Computed values

[r2SCAN+rVV10] a free-standing (101) film of 8 cation layers cut from polar orthorhombic (Pca21) ZrO2, polar axis c, with 3 × (O added as a peroxide) on each face per 37 Å² cell (remark: the same calculation in HSE06 missed its lab check; the k-mesh can miss a band edge): ionization energy from the bulk VBM at the positive polar surface = 7.08 eV, bulk-referenced ionization potential of the negatively polarized surface = 9.03 eV
[r2SCAN+rVV10] unsupported 2-cation-layer HfO2 (110) slab cleaved from the centrosymmetric orthorhombic Pbcn phase, Miller indices referred to a 4.9 × 5.7 × 5.2 Å cell, clean surface (remark: the same calculation in HSE06 missed its lab check; the k-mesh can miss a band edge): mean bulk-based ionization potential (IP) of the top and bottom surfaces = 7.13 eV
[r2SCAN+rVV10] free-standing (111) slab of monoclinic (P21/c) Hf0.5Zr0.5O2 with 5 cation layers, alternating Hf and Zr planes, 3 H2O adsorbed per 49 Å² cell on each surface (remark: the same calculation in HSE06 missed its lab check; sensitive to the arrangement of H; the k-mesh can miss a band edge): ionization energy from the bulk VBM at the surface with the higher vacuum level = 6.73 eV, depth of the bulk valence band maximum below the lower of the two surface vacuum levels = 6.68 eV